Calculated properties

At the optB88-vdW//rev-vdW-DF2 level, the elementary step SiBrCl* + * → SiCl* + Br* on tetragonal MoSi2(112) with Si termination (remark: not checked against measurements; the surface itself rearranges) shows a reaction energy at infinite separation of the adsorbed species of -0.20 eV.

At the ωB97M-V/SMD//B3LYP-D4 level, H3O⁺-assisted hydrolysis of Ge(OH)2F–OGe(OH)3 (a cluster mimicking GeO2) at the Ge–O bond in water (3 further explicit waters, etchant at 1 mol/L, associative path) (remark: this method missed its lab check; probably too high, as the hydronium must stay beside the bond) shows a free energy of activation ΔG_act (25 °C, max. rise from reactants or any prior minimum) of 49.0 kJ/mol, a log10(k_Eyring/s⁻¹) per bond at 25 °C with 1 mol/L etchant of 4.2 and a log10 k_Eyring (second order, per bond, k in L mol⁻¹ s⁻¹, dilute limit, 25 °C) of 4.2.

According to RPBE + a Boltzmann size-effect model, D022 vanadium trialuminide (averaged over orientations, single crystal with fully diffuse surfaces, D022 structure) (remark: not checked against measurements; its bulk resistivity comes from a calculation that missed its lab check) has a 295 K resistivity of a square nanowire, 5 nm × 5 nm cross-section of 213 micro-ohm cm, a 295 K resistivity of a square nanowire, 10 nm × 10 nm cross-section of 130 micro-ohm cm, a 295 K resistivity of a square nanowire, 20 nm × 20 nm cross-section of 85.5 micro-ohm cm and a 295 K resistivity of a square nanowire, 50 nm × 50 nm cross-section of 56.9 micro-ohm cm.

At the r2SCAN + SOC level, AsSb3Zr5 in P6_3/mcm (r2SCAN structure) shows a ballistic-limit conductance per cross-sectional area, current crossing the (0001) plane of 0.463 ×10¹⁵ S/m², a ballistic-limit conductance per cross-sectional area, current crossing the (10-10) plane of 0.334 ×10¹⁵ S/m², a ballistic-limit conductance per cross-sectional area, current crossing the (11-20) plane of 0.336 ×10¹⁵ S/m² and a ballistic-limit conductance per cross-sectional area, current crossing the (10-11) plane of 0.431 ×10¹⁵ S/m².

According to PBEsol on r2SCAN+rVV10 geometries, the anatase polymorph of TiO2 with 2 O-site vacancies and substitution of 2 Ti by Sr per 8 formula units (lowest arrangement found, stress-free, space group P-1, the ideal anatase cell's axes a ≤ b) (remark: not checked against measurements; the anatase cell is probably only metastable; the anatase cell is partly reconstructed) has an a-axis Born effective charge averaged over the Ti atoms of 4.86 e, a bb component of the Born effective charge tensor averaged over Ti sites of 4.44 e, a ⟨Z*cc⟩ of Ti of 5.01 e, an a-axis Born effective charge averaged over the Sr atoms of 2.91 e, a bb component of the Born effective charge tensor averaged over Sr sites of 2.26 e and a ⟨Z*cc⟩ of Sr of 2.81 e.

At the r2SCAN level, InAs (F-43m) with Zn on 3.12% of the In sites (5.6×10²⁰ cm⁻³) (periodic array of neutral dopants, at the undoped r2SCAN+rVV10 lattice, no spin-orbit coupling) (remark: not checked against measurements) shows an energy of the VBM above the Fermi level for the undoped host at the same hole concentration, assuming rigid bands of 0.182 eV and a Fermi-level density of states N(EF) for the same number of holes in rigid host bands of 4.7e+21 per eV per cm³.

According to B2GP-PLYP-D3(BJ)//ωB97X-D3(BJ), the gas-phase ion-pair formation e⁻ + SiH2FBr → SiH2F⁺ + Br⁻ + e⁻ (remark: not checked against measurements) has an Eth (thermochemical, 0 K) of 8.87 eV.

According to transition-state theory on rev-vdW-DF2//r2SCAN+rVV10, the reaction [CHO2]* + Ru(EtCp)2 → EtCp* + [CHO2]Ru(EtCp) (Ru(EtCp)2 = bis(ethylcyclopentadienyl)ruthenium) at a full inhibitor layer of HCOOH (bound by HCOOH + OH* → CHO2* + H2O; 4.1 per nm²) on a-SiO2 with an OH site density of 4.1 sites/nm² (1.45 nm² cell, gas at 10 Pa) (remark: not checked against measurements; one patch of a glass that a learned potential made; the slab has a lower form; with estimated vibrations) has an activation energy from the local Arrhenius slope for gaseous product desorption at 250 °C of 0.94 eV and a decadic logarithm of the rate constant for release of the gaseous product from the surface in s⁻¹ at 250 °C of 9.9.

According to ωB97M-V/SMD//B3LYP-D4, the aqueous Si(OSiH3)(OH)2-OSiH3 + OH⁻ reaction (Si–O cleavage, SiO2 cluster model) (3 further explicit waters, etchant at 1 mol/L, associative path) (remark: this method missed its lab check; the change with temperature is unreliable) has a free energy of activation ΔG_act (80 °C, max. rise from reactants or any prior minimum) of 54.8 kJ/mol and a log10(k_Eyring/s⁻¹) per bond at 80 °C with 1 mol/L etchant of 4.8.

At the transition-state theory on optB88-vdW//r2SCAN+rVV10 (no better than guessing on published processes) level, the initial uptake of dicarbonyl(methylcyclopentadienyl)(nitrosyl)molybdenum after the inhibitor acetylacetone (enol) (100 Pa; a layer with a one-molecule gap in each cell wherever it stays) on bare Mo(110) versus amorphous SiO2 with 4.1 OH per nm² (precursor at 10 Pa) (remark: r2SCAN+rVV10 missed its lab check on sticking probabilities; first steps on ideal surfaces, not a film's selectivity; one patch of a glass that a learned potential made; the slab has a lower form; this approach missed its lab check on selectivity; uptake on Mo(110) may be too high) shows a base-10 logarithm of the uptake rate on Mo(110) relative to SiO2 at 250 °C of 9.9 and a base-10 logarithm of the uptake rate on Mo(110) relative to SiO2 at 350 °C of 9.1.

According to ωB97M-V//ωB97X-D3(BJ), the gas-phase ion-pair formation e⁻ + SiCl4(PMe3) → SiCl3(PMe3)⁺ + Cl⁻ + e⁻ (remark: not checked against measurements) has an Eth (thermochemical, 0 K) of 5.43 eV.

At the PBE0-D3(BJ)/SMD//B3LYP-D4 with no outer waters level, the aqueous conversion of [Fe(C4H4O6)(H2O)3] (octahedral, quintet, ligand bound by 1 alcohol OH and 2 carboxyl O, protonated at alcohol O and coordinated alcohol O) to [Fe(C4H4O6)(H2O)4] (octahedral, quintet, ligand bound by 2 carboxyl O, protonated at alcohol O ×2) (balanced by liquid water; ligand, in any protonation state: L-tartrate) (remark: not checked against measurements) shows a change in standard Gibbs free energy at 25 °C of 9.6 kJ/mol.

According to r2SCAN+rVV10, Ce:ZrO2 (monoclinic P21/c, 12.5% cation substitution, dopants clustered on adjacent sites) (stress-free, Zr28Ce4O64 cell) has an effective CN of Ce of 6.7, a d_mean(Ce), bond length of 2.256 angstrom, an effective CN of Zr of 6.7, a d_mean(Zr), bond length of 2.148 angstrom, an effective CN of O of 3.4 and a d_mean(O), bond length of 2.159 angstrom.

At the r2SCAN level, a substitutional As impurity at the Si site (As_Si) in beta-trisilicon tetranitride in P6_3/m (charge +1) shows a radial distance R of the 4 nearest N atoms from As of 1.78 angstrom and an As–N bond-stretching stiffness for each of the 4 N atoms closest to As of 18.5 eV/Å².

At the rev-vdW-DF2 level, an adatom of Ag on free-standing monolayer phosphorene (remark: such values missed their lab check) shows an ε(+1/0) − Ev of 0.25 eV, an Ec − ε(+1/0) of 0.53 eV and a position of the +1/0 defect transition level relative to E_vac of -4.90 eV.

At the r2SCAN + one-dimensional multiphonon theory with HSE06 coupling level, Ag on Ti's site in rutile TiO2 in P42/mnm (net spin 0 μB at charge +1 and 1 μB at charge 0) (remark: the same atoms are lower as another defect; depends on the cell's size; from an extrapolated curve; other routes probably dominate; such values missed their lab check badly, and real capture can be far faster) shows a direct multiphonon-emission cross section for conduction-band electron capture at room temperature, q = +1 of 1.4e-20 cm².

According to RPBE on r2SCAN+rVV10 geometries, 1T-HfSe2 monolayer, free-standing, with one top-side Se point vacancy and one Ag atom (remark: the same calculation in r2SCAN+rVV10 missed its lab check) has a binding strength at the deepest site, measured from the isolated atom (positive if bound) of 2.15 eV, a penetration transition-state energy vs. free atom of 0.38 eV, an energy at the most stable site relative to an adatom on the pristine sheet of -1.41 eV and a transition-state energy for passing through the sheet, relative to an adatom on the pristine sheet of 1.12 eV.

According to PBEsol ΔSCF on r2SCAN+rVV10 geometries, a surface Ru atom (bonded to 6 Al and 4 Ru, and to S of the adsorbate; 0.1 Å above the adsorbate-free surface's top heavy atom; one of 2 alike) beside adsorbed atomic S on clean RuAl(110) (coverage 1.00 per nm²) (remark: its lab check passed, but had no case like this) has a binding energy offset of the ruthenium 3d5/2 photoemission peak from the substrate's own peak of 0.29 eV.

At the r2SCAN+rVV10 with HSE06 band edges level, a substitutional Ti impurity at the Sn site (Ti_Sn) in alpha-tin(II) oxide (with the pure elements as reservoirs) (remark: an unsure finite-size correction; not checked against measurements) shows a formation energy for EF in the middle of the band gap of -2.11 eV and a stable charge state q at midgap EF of 1 e.

At the B2GP-PLYP-D3(BJ)//ωB97X-D3(BJ) level, dissociative electron attachment to gas-phase SnClI yielding Cl⁻ and SnI (remark: not checked against measurements) shows an Eth (thermochemical, 0 K) of 0.29 eV.

According to PBEsol on rescaled r2SCAN geometries, a free-standing 0.42 nm diameter [111] nanowire of CoSi in P213 (10 atoms per repeat, as Co5Si5) (remark: partly reconstructed from the ideal cut; a lower magnetic state may have been missed) has a N(EF) of 0.990 states/(eV atom).

According to HSE06 on r2SCAN+rVV10 geometries, a free-standing (010) slab of monoclinic (P21/c) HfO2 with 6 cation layers (at -3% biaxial strain, bare) (remark: not checked against measurements; the k-mesh can miss a band edge) has a mean ionization potential (IP) of the top and bottom surfaces of 9.32 eV, an electron affinity E_vac − EC (avg. of both sides) of 3.82 eV and a calculated energy gap (counting any surface states) of 5.50 eV.

At the RPBE on rescaled r2SCAN geometries level, an unsupported Ø 1.18 nm nanowire with [0001] axial orientation, made of molybdenum monophosphide in P-6m2 (24 atoms per repeat, as Mo12P12) shows a N(EF) of 0.815 states/(eV atom).

At the RPBE//rev-vdW-DF2 level, cyclo-CH2CH2CH2CH2CH adsorbed on Rh(211) (remark: the same calculation in rev-vdW-DF2 missed its lab check) shows a formation energy referenced to gas-phase CH4 and H2 of 4.71 eV.

At the rev-vdW-DF2 level, CH2C(O)NC adsorbed on the Ni (111) facet shows a net Bader charge of the adsorbate of -0.93 e, a ΔWF on adsorption, 0.85 nm² per adsorbate of -0.05 eV and a highest-frequency harmonic mode of the adsorbate of 3104 1/cm.

At the r2SCAN level, N occupying the oxygen site in underdense a-InGaZnO4 (ρ = 5.24 g cm⁻³) (at an O site originally bonded to Ga at 1.82 Å, Zn at 1.90 Å, In at 2.11 Å) (remark: a learned potential made the glass; not checked against measurements, and a related check on crystals missed; one site in one model; includes a lasting rearrangement of the glass) shows a reaction energy for filling the oxygen vacancy with ½N2 (charge state 0 → -1, Fermi level at the CBM, negative if favorable) of 0.39 eV and a reaction energy for filling the oxygen vacancy with ½N2 (charge state +2 → -1, Fermi level at the CBM, negative if favorable) of -0.12 eV.

At the BEEF-vdW on rescaled rev-vdW-DF2 geometries level, a single Hf-for-Ti substitution 1.3 Å under the terminating Al plane of Al3Ti(110) (remark: the same calculation in rev-vdW-DF2 missed its lab check on pure metals) shows a substitution energy of Hf for Ti relative to bulk Hf and bulk Ti of 0.14 eV.

At the r2SCAN+rVV10 level, a shorted PbTiO3-based FeCAP (P4mm phase, (001) orientation) with V(001) electrodes (16 cation planes thick, ending in TiO2 below and PbO above, bcc V strained to fit the film, abrupt single-domain model, polarized away from the top interface) (remark: not checked against measurements; the electrode is strained by up to 7.9%; sensitive to the k-mesh; carriers spilled into the film in r2SCAN+rVV10, so barriers and fields reflect a pinned band edge, not the interface) shows an E⊥ in the film (normal to the film plane, negative if opposing P) of -0.9 MV/cm.

At the r2SCAN-D4//ωB97X-D3(BJ) level, the gas-phase dissociation Hf(NH2)2(NMe2) → Hf(NH2)(NMe2) + NH2 (remark: not checked against measurements) shows a bond dissociation energy at 0 K of 4.61 eV.

At the r2SCAN-D4//ωB97X-D3(BJ) level, the gas-phase dissociative ionization e⁻ + Pd(allyl)H → PdH⁺ + allyl + 2 e⁻ (remark: not checked against measurements) shows an Eth (thermochemical, 0 K) of 11.06 eV.

At the r2SCAN + a Boltzmann size-effect model level, Al2Pd in Fm-3m ((110) top surface, current along [1-10], single crystal with fully diffuse surfaces) (remark: not checked against measurements; its bulk resistivity comes from a calculation that missed its lab check) shows a thin-film resistivity at 295 K and 5 nm thickness of 10.9 micro-ohm cm, a thin-film resistivity at 295 K and 10 nm thickness of 8.82 micro-ohm cm and a thin-film resistivity at 295 K and 20 nm thickness of 7.57 micro-ohm cm.

According to optB88-vdW//rev-vdW-DF2, Ru(cyclo-CCH2CH2CHCHCH2CH2CH)(CO)3* → Ru(CO)3* + cyclo-CCH2CH2CHCHCH2CH2CH* on Ru(0001) (remark: the same calculation in rev-vdW-DF2 missed its lab check; a ligand is bound by another atom than usual; the saddle is mainly another motion than the bond's breaking) has a transition-state energy relative to the adsorbed reactant of 0.05 eV.